Simulation summary

According to r²SCAN, In3MgSr in I-4m2, tetragonal has a formation enthalpy of -0.44 eV/atom. According to r²SCAN+rVV10, AgCl4CuTl2 in I-42m, tetragonal has a formation enthalpy of -0.92 eV/atom. At the r²SCAN level, Ga2MgNiPd4 in P4/mmm, tetragonal shows a formation enthalpy of -0.57 eV/atom. According to r²SCAN+rVV10, K2SSb2Sc2 in I4/mmm, tetragonal has a formation enthalpy of -1.24 eV/atom.